First-principles data

According to HSE06, interstitial H near the interface of pseudomorphic Si on Si0.75Ge0.25(001) (depth 2.7 Å in Si$_{0.75}$Ge$_{0.25}$ (interface 1), 2-fold Si coordination for q = +1, 1-fold for q = -1) (remark: one site in one model; a metastable level; this method missed its lab check) has a defect level above the Si$_{0.75}$Ge$_{0.25}$ VBM for a change of charge from +1 to 0 with atoms frozen in the initial-state geometry of 0.77 eV, an E(q = 0, geometry of q = +1) − E(q = 0, relaxed geometry) of 0.05 eV, a defect level above the Si$_{0.75}$Ge$_{0.25}$ VBM for a change of charge from 0 to +1 with atoms frozen in the initial-state geometry of 0.68 eV, an E(q = +1, geometry of q = 0) − E(q = +1, relaxed geometry) of 0.05 eV and a mass-weighted displacement ΔQ between charge states +1 and 0 of 0.8 amu^½ Å.